Simulation summary

With optB86b-vdW on r2SCAN geometries, we obtain for a nickel interstitial (Ni_i) in Ta4N3 [I4/mmm] (ordered alloy) (remark: not checked against measurements) a heat of solution of Ni from bulk nickel of 2.17 eV.

With hybrid DFT (HSE06), we obtain for a titanium atom occupying a gallium lattice site (TiGa) in CuAu-I ordered In0.5Ga0.5As [P-4m2] (ordered alloy, lowest-energy configuration for each charge state) (remark: not checked against measurements) an algebraically smallest eigenvalue of P_ij, the elastic dipole tensor, in the 0 charge state (positive if the crystal expands) of 0.3 eV, a second-largest principal component of the elastic dipole tensor for charge state 0 (positive if the defect expands the lattice) of 2.8 eV and a P_1 in the 0 charge state (elastic dipole principal values ordered P_1 ≥ P_2 ≥ P_3, positive for dilatation of the crystal) of 2.8 eV.

Calculations on a Zn atom (bonded to 6 O; to 5 O without the defect; 3.98 Å from the defect) at interstitial H (charge -1; as H on metal; nearest metals Zn at 1.7 Å, Zn at 1.8 Å, In at 2.2 Å, Zn at 2.5 Å and In at 3.2 Å) in amorphous InGaZnO4 with DFT (r2SCAN) (remark: not checked against measurements; a learned potential made the glass; usually not the lowest form at this charge; without the cell's charged background, about 0.2 eV higher per unit of positive charge; with the core hole its sign may differ) yield an initial-state chemical shift of the Zn 1s binding energy from its mean in the defect-free film of -0.18 eV and an initial-state chemical shift of the Zn 1s XPS binding energy from the same atom's defect-free value of -0.27 eV.

Calculations on an O atom (bonded to 3 In; 3.49 Å from the defect) at an O vacancy (charge 0; the missing O was bonded to 2 In and 1 Ga; nearest metals In at 1.6 Å, In at 1.8 Å, In at 2.7 Å, Ga at 2.8 Å and Ga at 3.4 Å) in amorphous In-Ga-Zn oxide (In:Ga:Zn = 2:1:1) with DFT (r2SCAN) (remark: not checked against measurements; a learned potential made the glass; with the core hole its sign may differ) yield an initial-state chemical shift of the O 1s binding energy from its mean in the defect-free film of -0.38 eV and an initial-state chemical shift of the O 1s XPS binding energy from the same atom's defect-free value of -0.28 eV.

Calculations on the reaction CH3C(CH)OH* → CH3C(CH)O* + H* on Si-terminated CoSi2(111) with rev-vdW-DF2 yield a r(O···H) of the scissile bond in the transition structure of 1.41 Å, a magnitude of the imaginary frequency at the transition state in the rigid-slab approximation of 1059 cm-1, a net adsorbate charge at the transition state from Bader analysis of -0.85 e and a ZPE(TS) − ZPE(reactant state) of -0.20 eV.

Calculations on the reaction Mo(CO)3* → Mo(CO)2* + CO* on Mo(111) with r2SCAN+rVV10//rev-vdW-DF2 (remark: the same calculation in rev-vdW-DF2 missed its lab check) yield an intrinsic activation energy of the surface step, from the adsorbed reactant of 0.01 eV.

With r2SCAN-D4/SMD//B3LYP-D4 with no outer waters, we obtain for the aqueous equilibrium [Cu(H2O)6]²⁺ + C10H12N2O8⁴⁻ ⇌ [Cu(C10H12N2O8)]²⁻ + 6 H2O (ligand, in any protonation state: ethylenediaminetetraacetate) (remark: the same calculation in ωB97M-V/SMD missed its lab check; the method's mean absolute error on like measurements is 8.8 log units) a base-10 logarithm of the binding constant K at 25 °C of 50.8.

Calculations on gaseous iBu (name: isobutyl radical) with CCSD(T)//ωB97X-D3(BJ) yield an electron affinity (adiabatic) of 0.10 eV.

Calculations on the reaction Ge2H6(g) + H* → GeH3* + GeH4(g) (exchange with a surface group; the molecule's Ge atom gives one of its own H atoms to the leaving group, and takes the surface's) at a surface Si atom on biaxially strained H-covered Si(001)-(2×1), ε = +3.0% (surface cell area 2.51 nm²) with transition-state theory on rev-vdW-DF2//r2SCAN+rVV10 (remark: not checked against measurements) yield a log rate (base 10, s⁻¹ per free site) with the gas at 1 Torr as the initial state, at 400 °C of -5.4, a log rate (base 10, s⁻¹ per free site) with the gas at 1 Torr as the initial state, at 600 °C of -3.4, a log rate (base 10, s⁻¹ per free site) with the gas at 1 Torr as the initial state, at 800 °C of -2.0, a log rate (base 10, s⁻¹ per free site) with the gas at 1 Torr as the initial state, at 1000 °C of -1.1, a common logarithm of the rate constant in s⁻¹ for the adsorbed reactant to cross the barrier at 400 °C of 2.9 and a common logarithm of the rate constant in s⁻¹ for the adsorbed reactant to cross the barrier at 600 °C of 5.4.

With B3LYP-D4/C-PCM, we obtain for the second transition state in the aqueous cleavage of the Ga-P bond of Ga(OH)2(H2O)-PH2 (a cluster model of GaP) by water (4 further explicit waters, in pure water, hydrolysis; at this point: Ga-P breaks) an interatomic distance r(Ga-P) for the bond to the departing group of 2.861 Å and an imaginary frequency magnitude of 38 cm-1.

With transition-state theory on optB88-vdW//r2SCAN+rVV10, we obtain for the reaction Mo(CO)6 → Mo(CO)5* + CO at a full inhibitor layer of 1,2,4-triazole (bound by triazole + NH2* → C2H2N3* + NH3; 3.4 per nm²), less one molecule per cell, on a-Si3N4 surface bearing 4.3 NH2 groups and 4.3 NH groups per nm² (1.16 nm² supercell, gas pressure 10 Pa) (remark: not checked against measurements; its edge-sharing tetrahedra may be unusually reactive; one patch of a glass that a learned potential made; the slab has a lower form; with estimated vibrations) a common logarithm of the forward reaction rate coefficient (per second, from the adsorbed state) at 250 °C of -2.7.

Calculations on the gas-phase dissociative electron attachment e⁻ + Ta(O)Me → TaMe⁻ + O with CCSD(T)//ωB97X-D3(BJ) (remark: not checked against measurements) yield a reaction threshold energy from thermochemistry at 0 K of 7.39 eV.

With hybrid DFT (HSE06), we obtain for a molybdenum atom occupying a hafnium lattice site (MoHf) in monoclinic hafnia [P2_1/c] (charge 0, spin 1, about C1 symmetry, nucleus: O with 1 Mo at 2.01 Å and 2 Hf at 2.06 to 2.15 Å, 2.01 Å from the atom with the most spin) a ¹⁷O principal hyperfine coupling constant (smallest in magnitude) of -0.47 MHz, a principal component of A(¹⁷O) with the second-largest magnitude of 2.80 MHz, a ¹⁷O HFC principal value A_ii (greatest in magnitude) of -6.56 MHz and an A_iso^core(¹⁷O) of 1.64 MHz.

With LAK on r2SCAN geometries, we obtain for a Ga atom (neighbours O at 1.79, 1.84 and 1.85 Å; H at 1.60 Å; nearest metal Ga at 2.83 Å; 1.6 Å from the defect) at interstitial H (charge -1; as H on metal; nearest metals Ga at 1.6 Å, Zn at 1.8 Å, Ga at 2.9 Å, Ga at 3.2 Å and Zn at 3.2 Å) in amorphous Ga-Zn oxide (Ga:Zn = 2:1) (remark: such values missed their lab check; a learned potential made the glass; usually not the lowest form at this charge; includes a lasting rearrangement of the glass) a NQCC C_Q for Ga-71 of -9.6 MHz and an asymmetry parameter of the nuclear quadrupole interaction of 0.56.

With rev-vdW-DF2, we obtain for the reaction Al(N(CH3)2)Cl* → Al(N(CH3)2)* + Cl* on Al-terminated θ-CuAl2(001) (remark: this method puts whole depositions too far uphill) a ΔE_rxn (species adsorbed separately) of 0.51 eV.

With DFT (r2SCAN), we obtain for an O atom (bonded to 2 In and 1 Ga; 3.34 Å from the defect) at an O vacancy (charge 0; the missing O was bonded to 1 In and 2 Ga; nearest metals Ga at 1.4 Å, Ga at 1.6 Å, In at 2.6 Å, In at 3.8 Å and In at 3.9 Å) in a-In-Ga-O (cation ratio In:Ga = 1:1) (remark: such values missed their lab check; a learned potential made the glass) an electric quadrupole coupling constant C_Q of the O-17 nucleus of 3.66 MHz and an asymmetry parameter of the nuclear quadrupole interaction of 0.36.

With hybrid DFT (HSE06), we obtain for a defect pair of a fluorine interstitial and a hydrogen interstitial (F_i–H_i) in bixbyite indium(III) oxide (lowest-energy configuration for each charge state) (remark: the supercell may bias an open shell's anisotropy; not checked against measurements) a variation in defect formation energy with Fermi level at the top of the valence band, charge state +1, isotropic volume change of -1.5% of 175 meV, a variation in defect formation energy with Fermi level at the top of the valence band, charge state +1, isotropic volume change of +1.5% of -172 meV, a formation energy relative to the unstrained crystal at -2% biaxial strain in the (001) plane, most stable orientation, defect charge +1, Fermi energy at the valence band edge of 171 meV, a formation energy relative to the unstrained crystal at +2% biaxial strain in the (001) plane, most stable orientation, defect charge +1, Fermi energy at the valence band edge of -348 meV, a change in defect formation energy at -1% strain under uniaxial stress along [110] for charge state +1, most favorable orientation, Fermi level at the VBM of -3 meV and a change in defect formation energy at +1% strain under uniaxial stress along [110] for charge state +1, most favorable orientation, Fermi level at the VBM of -70 meV.

With rev-vdW-DF2, we obtain for the band of the bend of OH bonded to Si (mixed with the antisymmetric Si-O stretch of OH bonded to Si; motion of the slab's own bonds; the 2nd highest in wavenumber of 4 such; one mode per cell) at the reacting site before the step O-H* + HfCl4 → O-HfCl3* + HCl on amorphous SiO2 with 4.1 OH per nm² (1.5 nm² cell) (remark: such values missed their lab check in r2SCAN+rVV10; one small patch, and a learned potential made the glass) an ω_harm of 1019 cm-1.

With ωB97M-V/C-PCM//B3LYP-D4, we obtain for the aqueous cleavage of the Si-Si bond of SiHF2-SiH3 (a cluster model of silicon) by HF2⁻ (3 further explicit waters, etchant at 1 mol/L, associative path) (remark: this method missed its lab check) a free energy of the pre-reaction complex with respect to the isolated reactants at 25 °C of 15.8 kJ mol⁻¹, a relative Gibbs energy of TS1 (Si-F formation, 25 °C, separated reactants taken as zero) of 16.8 kJ mol⁻¹, a Gibbs energy change from the separated reactants to the first intermediate (adduct) at 25 °C of -1.1 kJ mol⁻¹, a free energy of the Si–F bond-forming/H-transfer transition state TS2 at 25 °C relative to the reactants at infinite separation of 30.7 kJ mol⁻¹, a ΔG of the second intermediate vs. separated reactants (adduct, 25 °C) of 34.1 kJ mol⁻¹ and a Gibbs energy of the third transition state relative to the separated reactants (Si-Si breaks, 25 °C) of 64.9 kJ/mol.

Calculations on the gas-phase reaction Zr(iBu)Cl3 → ZrCl3 + iBu with a collision-limit estimate on ωB97M(2)//PBE0-D3(BJ) (remark: not checked against measurements) yield a log10(k∞,max/s⁻¹) at 200 °C of -11.8, a log10(k∞,max/s⁻¹) at 300 °C of -6.3 and a log10(k∞,max/s⁻¹) at 400 °C of -2.4.

Calculations on an In atom (neighbours O at 2.13, 2.14, 2.17, 2.19, 2.29 and 2.37 Å; nearest metal In at 3.32 Å; 3.05 Å from the defect) at interstitial H (charge +1; as a hydroxyl; nearest metals Zn at 2.5 Å, In at 2.7 Å, Zn at 2.7 Å, In at 2.8 Å and Zn at 2.8 Å) in a-In–Ga–Zn–O with cation ratio In:Ga:Zn = 3:1:1 with HSE06 ΔSCF on r2SCAN geometries (remark: not checked against measurements; a learned potential made the glass; without the cell's charged background, about 0.2 eV higher per unit of positive charge) yield an In 3d BE shift vs. mean In BE of the defect-free film of 0.09 eV.

With DFT (r2SCAN), we obtain for a free-standing [111] nanowire (d = 1.49 nm) of nickel monoaluminide (NiAl) [Pm-3m] (modeled as a periodic Al37Ni37 cell of 74 atoms) a mean bond-length relaxation (d_relaxed − d_ideal)/d_ideal from the ideal cut of -0.8 % and a greatest width of the nanowire between atomic centres of 13.8 Å.

Calculations on the gas-phase dissociative ionization e⁻ + ZnCp → Zn⁺ + Cp + 2 e⁻ with PBE0-D3(BJ)//ωB97X-D3(BJ) (remark: not checked against measurements) yield a reaction threshold energy from thermochemistry at 0 K of 10.01 eV.

Calculations on the gas-phase dissociative ionization e⁻ + ZnMeCl → ZnMe⁺ + Cl + 2 e⁻ with r2SCAN-D4//ωB97X-D3(BJ) (remark: not checked against measurements) yield a reaction threshold energy from thermochemistry at 0 K of 12.11 eV.